Computed values

Crystal; Symmetry; Theory; Calculated bandgap energy [eV]
ZrNb3N5; Cm, no. 8; r2SCAN; 0.00